First-principles data

Calculations on Rh(CH₂CHCH₂)(CO)₂* → Rh(CH₂CHCH₂)(CO)* + CO* on Al(CH₃)-precovered (4.0 nm⁻²) Al/Rh-terminated RhAl(110) (surface cell area 1.01 nm²) with rev-vdW-DF2 yield a TS Rh···C distance (bond cleavage) of 2.52 Å, an abs(ν_imag) at the TS, rigid slab of 86 1/cm, a net atomic Bader charges summed over the adsorbate in the transition state of -1.08 e and a ZPE difference between transition state and initial state of -0.02 eV.
With rev-vdW-DF2, we obtain for the reaction Rh(C2H4)2(acac)* → Rh(C2H4)(acac)* + C2H4* on Rh(100) (acac: acetylacetonate) (remark: DFT didn't follow the whole path) a TS Rh···C distance (bond cleavage) of 2.13 Å, an abs(ν_imag) at the TS, rigid slab of 231 1/cm, a net atomic Bader charges summed over the adsorbate in the transition state of -0.46 e and a ZPE difference between transition state and initial state of -0.03 eV.